Simulation summary

formula	space group	method	θ$_{D}$ from elastic constants [K]
trigonal HgZnS$_{2}$	P3m1	optB88-vdW	183.5